Calculated properties

compound & space group & system & functional & remark & e²qQ/h (⁹¹Zr) [MHz] & spin density integrated over the atom's Voronoi cell [electrons] \\
\hline
monoclinic ZrO2 & P21/c & Si on Zr's site next to Y on Zr's site, charge 0, spin 1/2, about C1 symmetry, nucleus: Zr with 7 O at 2.03 to 2.28 Å, 4.24 Å from the atom with the most spin & r2SCAN on HSE06 geometries & a lower, rearranged state exists & 25.1 & 0.009 \\
HfZrO4 & Pc & Al on Hf's site next to N on O's site, polar orthorhombic phase, Hf and Zr in alternate (001) planes, charge +3, spin 1/2, on the O site with 2 Hf and 1 Zr at a mean 2.11 Å, about C1 symmetry, nucleus: Zr with 7 O at 2.05 to 2.32 Å, 3.11 Å from the atom with the most spin & r2SCAN on HSE06 geometries & - & -24.2 & 0.012 \\